Computed values

Calculations on gaseous RuCpCl(CO) (name: carbonylchloro(cyclopentadienyl)ruthenium) with ωB97M-V//ωB97X-D3(BJ) yield a Ru 4d share of the extra electron's orbital in the relaxed anion of 58 %, a C 2p share of the extra electron's orbital in the relaxed anion of 30 %, a Cl 3p share of the extra electron's orbital in the relaxed anion of 7 % and a root-mean-square radius of the extra electron's orbital in the relaxed anion of 1.8 Å.
Calculations on gaseous RuCl3 (name: ruthenium trichloride) with ωB97M-V//ωB97X-D3(BJ) yield a Ru 4d share of the extra electron's orbital in the relaxed anion of 84 %, a Ru 5s share of the extra electron's orbital in the relaxed anion of 11 %, a Cl 3p share of the extra electron's orbital in the relaxed anion of 5 % and a root-mean-square radius of the extra electron's orbital in the relaxed anion of 1.2 Å.
Calculations on gaseous RuFCl2 (name: dichlorofluororuthenium) with ωB97M-V//ωB97X-D3(BJ) yield a Ru 4d share of the extra electron's orbital in the relaxed anion of 82 %, a Ru 5s share of the extra electron's orbital in the relaxed anion of 12 %, a Cl 3p share of the extra electron's orbital in the relaxed anion of 4 % and a root-mean-square radius of the extra electron's orbital in the relaxed anion of 1.2 Å.
Calculations on gaseous RuEt(CO) (name: carbonyl(ethyl)ruthenium) with ωB97M-V//ωB97X-D3(BJ) (remark: a ground state's spin is unsure) yield a Ru 4d share of the extra electron's orbital in the relaxed anion of 62 %, a Ru 5s share of the extra electron's orbital in the relaxed anion of 34 % and a root-mean-square radius of the extra electron's orbital in the relaxed anion of 1.7 Å.